Compound, Space group, System, Method, Remark, Result
rhombohedral cobalt aluminide (CoAl), R-3m, "(10-11) face, 4.7 Å film", CHGNet 0.3.0 (machine-learned potential), -, surface energy 1.1 J/m^2
Ba2N, R-3m, "(11-20) surface, 8.1 Å film", DFT (PBE), -, average distance from each atom to its closest neighbor 2.515 Å; geometric slab thickness excluding atomic radii 6.493 Å; shortest interatomic distance d_min 2.505 Å
hexagonal Y8Bi3SbS6, P-6m2, -, PET-OMat-S (machine-learned potential), -, E_f -1.4 eV/atom
indium monoselenide (InSe), -, "germanium substitutional on indium in a sheet, 1 in 24", DFT-LDA, doubtful, net spin magnetization integrated over the cell 0.500 μB; largest single-site spin moment (m_max) 0.066 μB
antifluorite Mg2Sn, Fm-3m, "(110) surface, 11.9 Å film", PBE+D3(BJ), doubtful: it includes the strain energy of another functional's geometry, surface energy 0.8 J/m^2
orthorhombic Ti2HfCN2, Imm2, "niobium substitutional on titanium (site 2 of 2), 1 in 10", PET-MAD-S 1.6 (machine-learned potential), -, ΔE_sub 1.3 eV
SnGeO4, P21/c, "(010) surface, 7.4 Å film", DFT (PBEsol), -, E_vac − E_VBM 7.5 eV
trigonal IrAsI, P3m1, -, PBE+D3(BJ), -, K_0 64 GPa